Calculated properties

a single Zn adatom on one layer of pseudomorphic Zn on Cu(111) | r²SCAN+rVV10 (remark: this method missed its lab check on metal adatoms; the added element's arrangement is assumed) | atomic adsorption energy with respect to the isolated atom (negative means binding): -0.599 eV
isolated Ru adatom on W(110) whose top layer contains Ti at a fraction of 1/4 | r²SCAN+rVV10 (remark: this method missed its lab check on metal adatoms; the added element's arrangement is assumed) | atomic adsorption energy with respect to the isolated atom (negative means binding): -6.785 eV
isolated Co adatom on one Pt layer pseudomorphic with Ru(0001) | PBEsol (remark: the same calculation in r2SCAN+rVV10 missed its lab check on metal adatoms; the added element's arrangement is assumed) | atomic adsorption energy with respect to the isolated atom (negative means binding): -3.806 eV